HSE06 on r2SCAN geometries gives a Zn atom (bonded to 5 O; 2.65 Å from the defect) at interstitial H (charge +1; as a hydroxyl; nearest metals Ga at 2.6 Å, Zn at 2.7 Å, In at 2.7 Å, In at 3.0 Å and In at 3.0 Å) in a-InGaZnO₄ cooled at a rate of 270 × 10¹² K/s (remark: such values missed their lab check; a learned potential made the glass; includes a lasting rearrangement of the glass) a zinc-67 quadrupolar coupling C_Q of 16.7 MHz.